Calculated properties

γ-yttrium disilicate, C atom occupying an O lattice site, site 2a at 0 0 0, in the growth that favours it most; r2SCAN with HSE06 band edges (remark: further charges may be stable); defect formation energy with EF halfway between the VBM and CBM: 3.68 eV
cristobalite-like germanium diselenide (space group I4̄2d), Ge self-interstitial, in the growth that favours it most; r2SCAN+rVV10 with HSE06 band edges; defect formation energy with EF halfway between the VBM and CBM: 1.92 eV